DFT results

single Sn adatom on Ru(0001), with a quarter layer of O in hcp hollows (2×2), before reaction with the surface by RPBE (remark: the same calculation in r2SCAN+rVV10 missed its lab check) -> binding energy against the free atom (positive if bound) 3.46 eV
wurtzite Zn0.67Mg0.33O with 4.17% uncompensated vacancies on the oxygen sublattice, single-domain, fully relaxed Zn32Mg16O46 supercell, one special quasi-random structure by LDA (remark: not checked against measurements) -> elastic constant C11 206 GPa, elastic constant C12 119 GPa, elastic constant C13 104 GPa, elastic constant C33 185 GPa, elastic constant C44 44 GPa
reaction PF4(g) + e⁻ → PF3⁺(g) + F(g) + 2e⁻ by r2SCAN-D4//ωB97X-D3(BJ) (remark: not checked against measurements) -> thermochemical threshold energy at 0 K 13.74 eV
zinc-blende boron nitride, H interstitial (H_{i}), charge 0, spin 1/2, about C3v symmetry, nucleus: N with 4 B at 1.55 to 1.56 Å, 3.66 Å from the atom with the most spin, mean of 3 alike by HSE06 -> net p spin on the atom (in its PAW sphere) 0.005 electrons
gaseous MoH2, name: molybdenum dihydride by PBE0-D3(BJ)//ωB97X-D3(BJ) (remark: not checked against measurements) -> vertical ionization energy 8.33 eV, adiabatic ionization energy (the cation is rearranged) 7.12 eV, vertical electron affinity 0.32 eV, adiabatic electron affinity 0.99 eV, anion vertical detachment energy 2.21 eV
gas-phase ion-pair formation e⁻ + Zr(MeCp)Me → ZrMe⁺ + MeCp⁻ + e⁻ by B2GP-PLYP-D3(BJ)//ωB97X-D3(BJ) (remark: not checked against measurements) -> thermochemical threshold energy at 0 K 9.14 eV
the gas-phase reaction SiCl3CH2CHCH2 → SiCl3CHCHCH2 + H by a collision-limit estimate on ωB97M-V//PBE0-D3(BJ) with Lindemann falloff (remark: not checked against measurements) -> log10 of an upper bound on the rate constant in s⁻¹ (300 °C, in 100 Pa of N2) -16.0
interstitial O in non-crystalline In2O3, charge -2, as an oxide ion, with O bonded to In at 2.08 Å, In at 2.16 Å, In at 2.32 Å, In at 2.35 Å by r2SCAN (remark: a learned potential made the glass) -> highest harmonic wavenumber of the defect's atoms, with the host held 547 cm-1, Bader charge of that O -1.30 e
gaseous Ru(CO)3(tBu-dad), name: tricarbonyl(1,4-di-tert-butyl-1,4-diazabutadiene)ruthenium by binary-encounter-Bethe (BEB) theory on Hartree-Fock orbitals with an ωB97M-V threshold (remark: not checked against measurements; Hartree-Fock's electronic state may differ from DFT's) -> peak total electron-impact ionization cross section 40.3 Å², electron energy at the peak of the ionization cross section 82 eV
gas-phase OH elimination from CrO2(OH)⁻ yielding CrO2⁻ by ωB97M-V//ωB97X-D3(BJ) (remark: not checked against measurements; unsure, as CCSD(T) disagrees; the double hybrid and the other functionals disagree) -> dissociation energy at 0 K 4.14 eV
(101)-oriented α-cristobalite SiO2 with a single-silanol surface concentration of 4.9 × 10¹⁴ cm⁻², C atom (in CH3; bonded to 3 H, and to O of the surface) of reacted CH2 (turned into CH3 (with H from the slab, on O)), adsorbate coverage of 0.61 per nm² by r2SCAN ΔSCF on r2SCAN+rVV10 geometries (remark: not checked against measurements; other products may be lower) -> core-level C 1s binding-energy shift (relative to C bonded to 4 H in gaseous CH4) 1.54 eV, initial-state part of the C 1s shift (relative to C bonded to 4 H in gaseous CH4) 2.56 eV, final-state (screening) part of the C 1s shift (relative to C bonded to 4 H in gaseous CH4) -1.02 eV
CuCl2 (001), reaction Cu(HCOO)* + Cl* + HCOOH(g) → Cu(HCOO)2* + HCl(g) at a top Cu atom (originally bonded to 4 Cl), 1.67 nm^2 surface supercell by rev-vdW-DF2//r2SCAN+rVV10 (remark: not checked against measurements; a lower magnetic state may exist; a state may be metastable; its electronic state is in doubt) -> reaction energy of the ligand's uptake 0.61 eV
gaseous Ti2(C3H9NSi)2(C5H4Me)2Cl2 (C3H9NSi has SMILES C[Si](C)(C)[N-2]), from the crystal with space group P-421c, 4 formula units per primitive cell by r2SCAN on an unrelaxed geometry taken from a crystal -> energy of the S = 1 state relative to the S = 0 state 200 kJ/mol, energy of the S = 2 state relative to the S = 0 state 524 kJ/mol, energy of the S = 3 state relative to the S = 0 state 929 kJ/mol
[Bi(C3H4N2)(OH)(H2O)5]2+ cation in aqueous media, distorted pentagonal bipyramidal, singlet, ligand bound by 1 ring N, protonated at ring N; ligand, in any protonation state: imidazole by B3LYP-D4/C-PCM with no outer waters -> highest harmonic wavenumber 3839 cm-1
Pd monomer on the bare WC(0001) surface with W termination, before reaction with the surface by PBEsol (remark: the same calculation in r2SCAN+rVV10 missed its lab check) -> binding energy against the free atom (positive if bound) 4.90 eV
gas-phase reaction MoOF4 + SiH3OH → MoO(OSiH3)F3 + HF, second reactant: a molecular model of a lone silanol, in its smallest model; surface modeled: silica by ωB97M-V//ωB97X-D3(BJ) (remark: not checked against measurements) -> reaction enthalpy at 298 K 0.3 kJ/mol, Gibbs energy of reaction at 100 °C and 1 bar 2.6 kJ/mol, Gibbs energy of reaction at 200 °C and 1 bar 4.1 kJ/mol, Gibbs energy of reaction at 300 °C and 1 bar 5.7 kJ/mol, Gibbs energy of reaction at 400 °C and 1 bar 7.3 kJ/mol
Si3≡Si• dangling bond near the Si2N2O/Si(001) interface, 1.0 Å into the Si from interface 2, total charge 0, reaction: Si-H → bare Si + H in a nearby bond by HSE06 + transition-state theory with a kT/h prefactor (remark: one path at one site in one model; this method missed its lab check) -> log10 of the zero-point-corrected forward rate per second (at 125 °C) -17.0, log10 of the zero-point-corrected forward rate per second (at 400 °C) -4.5, log10 of the zero-point-corrected reverse rate per second (at 125 °C) 6.5, log10 of the zero-point-corrected reverse rate per second (at 400 °C) 9.4
InP(110) slab with 0.7 HCl per nm² adsorbed on its originally bare surface, removal of one surface atom as InCl(g), 1.47 nm^2 surface supercell by rev-vdW-DF2//r2SCAN+rVV10 (remark: not checked against measurements; an upper bound) -> removal energy (at the easiest site found, with any ligands taken from the surface) 2.20 eV
Pt in place of one Si atom 0.5 Å below the Si-terminated tetragonal WSi2(112) surface by rev-vdW-DF2 (remark: this method missed its lab check on pure metals) -> substitution energy (Pt taken from solid Pt, Si returned to solid Si) -0.47 eV, segregation energy (from the like site 4.4 Å deep, negative if this site is favored) -2.34 eV
PtAl2 in Fm-3m, fluorite-type structure, in tension along [110], other stresses relaxed by r2SCAN (remark: past the peak, where the crystal may have given way; past the first instability in r2SCAN) -> strain energy (at 22.5% tensile strain) 329.4 meV/atom
W-doped polar orthorhombic (Pca2_1) HfO2 with W on 12.5% of the cation sites and compensating vacancies on 6.25% of the cation sites, zero external stress, one special quasi-random Hf26W4O64 cell, domain-wall-free switching with interchange of the spacer and polar layers by LDA (remark: the same calculation in r2SCAN+rVV10 missed its lab check; real films switch at far lower fields) -> intrinsic coercive field from the path's steepest slope (forward) 16.7 MV/cm, intrinsic coercive field from the path's steepest slope (backward) 12.7 MV/cm
amorphous mixed oxide of indium, gallium and zinc in the atomic proportions 2:1:1, 18 Zn atoms, quenched, defect-free, sample ID 4 by r2SCAN with semicore states (remark: such values missed their lab check; a learned potential made the glass) -> mean size of the quadrupole coupling C_Q of ⁶⁷Zn (over all) 21.3 MHz, mean size of the quadrupole coupling C_Q of ⁶⁷Zn (over the 12 bonded to 4 O) 22.1 MHz, mean size of the quadrupole coupling C_Q of ⁶⁷Zn (over the 6 bonded to 5 O) 19.7 MHz
conversion of (acac)Al(CH3CH(CH2)CH3)2* to (acac)Al(CH3CH(CH2)CH3)* plus CH3CH(CH2)CH3* on IrAl(110) terminated by both Al and Ir atoms, acac: acetylacetonate by rev-vdW-DF2 (remark: DFT didn't follow the whole path) -> Al-C distance in the transition state (breaking bond) 2.12 Å, magnitude of the transition state's imaginary frequency (rigid slab) 68 cm-1, net Bader charge on the adsorbate in the transition state -0.97 e, zero-point correction to the forward barrier 0.04 eV
amorphous mixed oxide of indium, gallium and zinc in the atomic proportions 10:1:1, In atom (neighbours O at 2.02, 2.09, 2.10 and 2.11 Å; nearest metal Zn at 3.36 Å; 2.11 Å from the defect) at an O vacancy (charge +2; the missing O was bonded to 3 In; nearest metals In at 2.1 Å, In at 2.3 Å, In at 2.5 Å, In at 2.9 Å and In at 3.4 Å) by r2SCAN (remark: not checked against measurements; a learned potential made the glass; without the cell's charged background, about 0.2 eV higher per unit of positive charge; with the core hole its sign may differ) -> initial-state In 1s binding-energy shift (relative to its element's mean in the defect-free film) 0.76 eV, initial-state In 1s binding-energy shift (relative to the same atom without the defect) 0.76 eV
Σ29 (423)[11-2] symmetric tilt grain boundary in rock-salt MgO by HSE06 (remark: not checked against measurements) -> grain boundary energy 2.349 J/m²
V_O with NH added, near the amorphous Al2O3/amorphous InGaZnO4 interface, 0.4 Å deep in a-Al2O3, measured from interface 2 by HISS (remark: one site in one model; includes a wider rearrangement of the stack; an unsure charge correction; a lower structure may be missing; not checked against measurements) -> binding energy (positive if bound) relative to a free NH radical (Fermi level at the CBM of amorphous InGaZnO4) 4.64 eV
L12 TiIr3, monocrystalline, zero surface specularity, mean over crystallographic orientations by r2SCAN + a Boltzmann size-effect model (remark: not checked against measurements; its bulk resistivity comes from a calculation that missed its lab check) -> thin-film resistivity at 295 K (5 nm thick) 20.8 μΩ cm, thin-film resistivity at 295 K (10 nm thick) 16.8 μΩ cm, thin-film resistivity at 295 K (20 nm thick) 14.6 μΩ cm, thin-film resistivity at 295 K (50 nm thick) 13.4 μΩ cm
W (110), bare, reaction Hf(NMe2)4 → C8H23HfN4* + H* (by C-H scission; Hf(NMe2)4 = tetrakis(dimethylamido)hafnium) at a full inhibitor layer of chlorotrimethylsilane (bound by SiMe3Cl → SiC3H9* + Cl*; 2.0 per nm²), in-plane cell area 1.48 nm², pressure of the gas 10 Pa by transition-state theory on r2SCAN+rVV10 (remark: not checked against measurements; the inhibitors move aside, over an unknown barrier; with estimated vibrations) -> Arrhenius activation energy of the reaction from the adsorbed state (250 °C) 0.74 eV, log10 of the prefactor of the reaction from the adsorbed state in s⁻¹ (250 °C) 8.5, log10 of the rate constant of the reaction from the adsorbed state in s⁻¹ (250 °C) 1.4, log10 of the reaction probability per collision (250 °C) -9.6
indium gallium oxide (amorphous, 1 In per 1 Ga), Ga atom (bonded to 5 O at 1.85 to 2.18 Å), quenched, defect-free, sample ID 2 by r2SCAN (remark: such values missed their lab check; a learned potential made the glass; the sign means little, as η is near 1) -> quadrupole coupling C_Q of ⁷¹Ga -21.5 MHz, field-gradient asymmetry η 0.90
monoclinic hafnium(IV) oxide in P2_1/c, Mo interstitial (Mo_{i}), μ_tot(q = -1) = 1 μB, μ_tot(q = -2) = 0 μB by DD-r2SCAN + one-dimensional multiphonon theory with HSE06 coupling (remark: the carrier changes its orbital on the way; such values missed their lab check badly, and real capture can be far faster) -> direct multiphonon capture cross-section at 300 K (electron capture at charge -1) 2.4e-16 cm²
amorphous InGaZnO4 quenched at 270 K/ps, Ga atom (bonded to 4 O at 1.82 to 1.90 Å), quenched, defect-free, sample ID 1 by r2SCAN with semicore states (remark: such values missed their lab check; a learned potential made the glass) -> quadrupole coupling C_Q of ⁷¹Ga 16.7 MHz
cleavage of the Sn–O bond by H2O2 (O–O bond retained) in water for the Sn(OH)3-OSn(OH)3 cluster model of SnO2, 3 additional explicit water molecules, 1 M etchant, pathway in which the metal first binds the incoming group by LC-ωPBE-D3(BJ)/SMD//B3LYP-D4 (remark: this method missed its lab check; the metal has fewer neighbors than in many solids, so may react far more easily than its film; the metal may hold too few waters; ωB97M-V's barriers on metals are below measured ones; forms with a further bridge, which can be much lower, were left out) -> Gibbs energy barrier at 25 °C (largest rise from the reactants or any minimum reached first) 50.8 kJ/mol, log10 of the Eyring rate per bond in s⁻¹ (25 °C, 1 mol/L of etchant) 3.9